First-principles data

w-aluminum nitride, pair made of a N monovacancy and Sc substituting for Al (V<sub>N</sub>–Sc<sub>Al</sub>), charge +2, spin 1/2, about Cs symmetry, nucleus: Al with 3 N at 1.82 to 1.84 Å, 3.25 Å from the atom with the most spin, mean of 2 alike | DD-PBE0 on HSE06 geometries | ²⁷Al C<sub>Q</sub>: 23.8 MHz | spin density integrated over the atom's Voronoi cell: 0.210 electrons